the reaction CH3Br* → CH3* + Br* on Si-terminated NbSi2(10-12) by rev-vdW-DF2 (remark: this method missed its lab check) → activation barrier from the adsorbed reactant 0.65 eV, energy of the transition state relative to the gas-phase reactant 0.13 eV
clean tungsten (110) surface, reaction MoCp2H2 → MoH(C5H5)2* + H* (MoCp2H2 = bis(cyclopentadienyl)dihydridomolybdenum) at a full inhibitor layer of aniline (bound by aniline → C6H6N* + ½ H2; 2.0 per nm²), 1.48 nm² cell, gas at 10 Pa by transition-state theory on r2SCAN+rVV10 (remark: not checked against measurements; a spectator ligand has slipped on or left its metal; assumes that the H is carried off; from a constrained structure, not a true saddle; with estimated vibrations) → log10 of the net rate per site in s⁻¹, ignoring competing reactions (150 °C) -2.0, log10 of the net rate per site in s⁻¹, ignoring competing reactions (250 °C) 0.8, log10 of the net rate per site in s⁻¹, ignoring competing reactions (350 °C) 1.1